Computed values

DD-r2SCANH gives HNaO5Si2 (space group P1) an excess of the least direct gap over the band gap by DD-r2SCANH of 0.04 eV.
DD-r2SCANH with spin-orbit coupling gives AgF4Lu (space group P3) an excess of the least direct gap over the band gap by DD-r2SCANH of 0.03 eV.
DD-r2SCANH with spin-orbit coupling predicts that ferroelectric lithium niobate (space group R3c) has an excess of the least direct gap over the band gap by DD-r2SCANH of 0.09 eV.
DD-r2SCANH with spin-orbit coupling predicts that AuCsS2Te (space group C2/c) has an excess of the least direct gap over the band gap by DD-r2SCANH of 0.32 eV.
DD-r2SCANH with spin-orbit coupling predicts that cesium hexafluoroarsenate (space group R-3m) has an excess of the least direct gap over the band gap by DD-r2SCANH of 0.12 eV.
DD-r2SCANH predicts that BeCO3 (space group I41/acd) has an excess of the least direct gap over the band gap by DD-r2SCANH of 0.12 eV.
DD-r2SCANH with spin-orbit coupling gives silver perrhenate (space group I4_1/amd) an excess of the least direct gap over the band gap by DD-r2SCANH of 0.06 eV.
DD-r2SCANH with spin-orbit coupling gives BiGaO3 (space group Cm) an excess of the least direct gap over the band gap by DD-r2SCANH of 0.74 eV.
DD-r2SCANH with spin-orbit coupling gives AuLu3O6Rb2 (space group R-3m) an excess of the least direct gap over the band gap by DD-r2SCANH of 0.00 eV.
DD-r2SCANH with spin-orbit coupling gives CsGeI3 (space group R3m) an excess of the least direct gap over the band gap by DD-r2SCANH of 0.00 eV.
DD-r2SCANH gives SrSm2BeO5 (space group P2221) (remark: 4f levels left out) an excess of the least direct gap over the band gap by DD-r2SCANH of 0.00 eV.
DD-r2SCANH gives KO9S2V (space group P2_12_12_1) an excess of the least direct gap over the band gap by DD-r2SCANH of 0.00 eV.
DD-r2SCANH with spin-orbit coupling predicts that HfN2Zn (space group P3m1) has an excess of the least direct gap over the band gap by DD-r2SCANH of 0.37 eV.
DD-r2SCANH with spin-orbit coupling predicts that Ba2Bi2O7 (space group Imma) has an excess of the least direct gap over the band gap by DD-r2SCANH of 0.26 eV.
DD-r2SCANH gives K3P7S19 (space group P2_1) an excess of the least direct gap over the band gap by DD-r2SCANH of 0.18 eV.
DD-r2SCANH predicts that magnesium tetraphosphide (space group P4_12_12) has an excess of the least direct gap over the band gap by DD-r2SCANH of 0.01 eV.
DD-r2SCANH with spin-orbit coupling predicts that AlBaF6Rb (space group F-43m) has an excess of the least direct gap over the band gap by DD-r2SCANH of 0.00 eV.
DD-r2SCANH with spin-orbit coupling gives potassium tetrabromopalladate(II) (space group P4/mmm) an excess of the least direct gap over the band gap by DD-r2SCANH of 0.00 eV.
DD-r2SCANH with spin-orbit coupling predicts that LuNbO6Yb2 (space group R3) has an excess of the least direct gap over the band gap by DD-r2SCANH of 0.00 eV.
DD-r2SCANH with spin-orbit coupling predicts that barium hexafluorophosphate (space group P-1) has an excess of the least direct gap over the band gap by DD-r2SCANH of 0.00 eV.
DD-r2SCANH with spin-orbit coupling predicts that Al2PbS4 (space group I422) has an excess of the least direct gap over the band gap by DD-r2SCANH of 0.18 eV.
DD-r2SCANH predicts that sodium tetrafluoroborate (space group P-43m) has an excess of the least direct gap over the band gap by DD-r2SCANH of 0.43 eV.
DD-r2SCANH with spin-orbit coupling gives Cu2MoSe4 (space group P-42c) an excess of the least direct gap over the band gap by DD-r2SCANH of 0.31 eV.
DD-r2SCANH with spin-orbit coupling gives Mg5CdS6 (space group P31m) an excess of the least direct gap over the band gap by DD-r2SCANH of 0.00 eV.